Computed values

Compound  Space group  Functional  Remark  Energy of mixing from MgMn6Sn6 and MgMn6Ge6 in the P6/mmm structure [meV/atom]
Sn5Mn6MgGe  No. 183  r2SCAN+rVV10  doubtful: it includes the strain energy of another functional's geometry  32.95